Simulation summary

Within r2SCAN meta-GGA, an In atom (bonded to 4 O and 1 H; to 5 O without the defect; 1.97 Å from the defect) at an O vacancy holding one H (charge -1; as H on metal; the missing O was bonded to 1 In and 2 Zn; nearest metals Zn at 1.9 Å, In at 2.2 Å, Zn at 2.4 Å, Ga at 3.0 Å and Zn at 3.5 Å) in amorphous form of InGaZnO4 (remark: such values missed their lab check, which had only other elements; a learned potential made the glass; metals trap two of the electrons, and in HSE06 such forms are almost never as stable as charge +1) is found to have a ¹¹⁵In C_Q of -163 MHz and an EFG asymmetry parameter η of 0.63.